First-principles data

Compound; System; Theory; Remark; Result
*CH3CH2I → *CH3CHI + *H on PF3*-precovered Mo(110), 3.6 PF3* nm⁻²; simulation cell of 1.12 nm² in the surface plane; r2SCAN+rVV10//rev-vdW-DF2; "the same calculation in rev-vdW-DF2 missed its lab check on clean surfaces' barriers; the path may rise further; only an estimate, as no saddle converged; further bonds break past the saddle; the top lies below the separated reactants or products"; "barrier height from the adsorbed reactant to the transition state 0.60 eV; Ea,rev (from separately adsorbed products) -0.94 eV"
the reaction CHCCCHCO* → CHCCCH* + CO* on Ir(100); -; r2SCAN+rVV10//rev-vdW-DF2; the same calculation in rev-vdW-DF2 missed its lab check; barrier height from the adsorbed reactant to the transition state 0.33 eV
surface reaction (CH3)2NNH2(ads) → N(CH3)2(ads) + NH2(ads) on PF3-covered Rh(111) (3.0 PF3 per nm²); simulation cell of 1.01 nm² in the surface plane; optB88-vdW//rev-vdW-DF2; "the same calculation in rev-vdW-DF2 missed its lab check on clean surfaces' barriers; the layer rearranges into a higher form than its reference, and a lower one may exist"; "barrier height from the adsorbed reactant to the transition state 0.68 eV; transition-state destabilisation relative to the clean surface, both energies referenced to the gas (positive = less stable) -0.05 eV"
SiClN(CH3)2* → N(CH3)2* + SiCl* on the Ni/Si-terminated NiSi(010) surface (b < a < c); -; RPBE//rev-vdW-DF2; -; barrier height from the adsorbed reactant to the transition state 0.24 eV
loss of one H atom from adsorbed CH3CH(CH3)OH to the Ru(0001) surface, leaving CH3CH(CH3)O* and H*, at a chlorine precoverage of 5.9 atoms per nm²; simulation cell of 1.02 nm² in the surface plane; r2SCAN+rVV10//rev-vdW-DF2; the same calculation in rev-vdW-DF2 missed its lab check on clean surfaces' barriers; "barrier height from the adsorbed reactant to the transition state 1.10 eV; transition-state destabilisation relative to the clean surface, both energies referenced to the gas (positive = less stable) 0.27 eV"
SiH2Cl2* → SiH2Cl* + Cl* over Si-terminated CoSi2(111) in the presence of 1.8 PF3 per nm²; simulation cell of 1.12 nm² in the surface plane; r2SCAN+rVV10//rev-vdW-DF2; the same calculation in rev-vdW-DF2 missed its lab check on clean surfaces' barriers; "barrier height from the adsorbed reactant to the transition state 0.75 eV; Ea,rev (from separately adsorbed products) 1.49 eV; ETS − E(gas-phase reactant) 0.32 eV"
reaction Al(C2H5)(EtCp)* → Al(EtCp)* + C2H5* on Al/Ru-terminated RuAl(110); -; RPBE//rev-vdW-DF2; an adsorbate's ring lies on the surface, and has nearly left its metal; barrier height from the adsorbed reactant to the transition state 0.83 eV
reaction Al(CH3CH(CH2)CH3)2(acac)* → Al(CH3CH(CH2)CH3)(acac)* + CH3CH(CH2)CH3* on Al/Cu-terminated θ-CuAl2(101); acac: acetylacetonate; optB88-vdW//rev-vdW-DF2; the same calculation in rev-vdW-DF2 missed its lab check; "barrier height from the adsorbed reactant to the transition state 0.52 eV; ETS − E(gas-phase reactant) -0.88 eV"